DFT results

A (0 0 1) slab of ordered TiSi0.5Ge1.5 in P2/c (6.5 Å film) was studied in PBEsol, where its computed band gap equals 0.00 eV.
Within HSE06@PBE, a (11-20) slab of Li2GeWO6 in R-3 (10.1 Å film) is found to have a computed band gap of 3.94 eV.
The (100) surface of PbSnSe2 in P4/nmm (8.7 Å film) was studied in SCAN, where its computed band gap equals 1.00 eV.
Within optB88-vdW, the (11-20) surface of MgPb3 in P-6m2 (3.5 Å film) is found to have a computed band gap of 0.00 eV.